{"formula": "Rb2Al2V2O9", "sg": "P-1", "xc": "DFT-HSE06", "calculated E_gap [eV]": 5.15}
{"formula": "TlLuMnSe3", "sg": "Cmcm", "xc": "r2SCAN+rVV10", "dNN(Mn–Se) [Å]": 2.47, "dNN(Lu–Se) [Å]": 2.81, "dNN(Tl–Se) [Å]": 3.32}
{"formula": "NaSn2VBr8", "sg": "P2/m", "xc": "r2SCAN+U+rVV10", "E_form [eV atom⁻¹]": -1.01}
{"formula": "Fe2P", "sg": "P-62m", "xc": "DFT-r2SCAN", "3d orbital population per Fe atom (occupied states)": 6.9, "centroid of the occupied Fe 3d PDOS (EF = 0) [eV]": -2.54, "3p orbital population per P atom (occupied states)": 3.8, "centroid of the occupied P 3p PDOS (EF = 0) [eV]": -5.77}